[PBEsol] VMnFeAl [F-43m]: elastic constant C12 = 152.0 GPa, elastic constant C44 = 138.8 GPa, highest spin magnetic moment among all atomic sites = 0.805 μ_B, polycrystalline Poisson's ratio ν (Hill average) = 0.264, polycrystalline P-wave velocity = 7.600 km s⁻¹, v_t (polycrystal) = 4.306 km s⁻¹
[PBEsol] CrMn2Ni [P4/mmm] (remark: doubtful): elastic constant C12 = 163.0 GPa, elastic constant C13 = 123.6 GPa, elastic constant C33 = 315.9 GPa, elastic constant C44 = 98.45 GPa, highest spin magnetic moment among all atomic sites = 2.467 μ_B, polycrystalline Poisson's ratio ν (Hill average) = 0.305
[PBEsol] VCrMnSi [F-43m]: elastic constant C12 = 165.4 GPa, elastic constant C44 = 141.3 GPa, highest spin magnetic moment among all atomic sites = 1.201 μ_B, polycrystalline Poisson's ratio ν (Hill average) = 0.280, polycrystalline P-wave velocity = 7.419 km s⁻¹, v_t (polycrystal) = 4.104 km s⁻¹
[PBEsol] MnFeGa [I4mm]: elastic constant C12 = 75.70 GPa, elastic constant C13 = 147.9 GPa, elastic constant C33 = 240.6 GPa, elastic constant C44 = 145.7 GPa, highest spin magnetic moment among all atomic sites = 0.767 μ_B, polycrystalline Poisson's ratio ν (Hill average) = 0.249
[PBEsol] FeCoPt2 [I4/mmm]: elastic constant C12 = 213.7 GPa, elastic constant C13 = 176.6 GPa, elastic constant C33 = 349.5 GPa, elastic constant C44 = 138.9 GPa, highest spin magnetic moment among all atomic sites = 3.005 μ_B, polycrystalline Poisson's ratio ν (Hill average) = 0.290